Simulation summary

| crystal | symmetry | system | method | result | measured |
|---|---|---|---|---|---|
| Ac2Ti2O7 | Cmc21, orthorhombic | - | HSE06 | calculated direct gap E_g^dir 4.50 eV | - |
| AlN | - | - | HSE06 | ΔE_f -1.51 eV per atom | formation enthalpy -318 kJ/mol (hexagonal, 298 K) |
| Y2Zr2O7 | P-1 | - | r2SCAN | magnetization M 0.00 Bohr magnetons per atom | - |
| Ca3Sc4O8 | P4332, cubic | (110) surface plane | r2SCAN | E_vac − E_F 2.97 eV | - |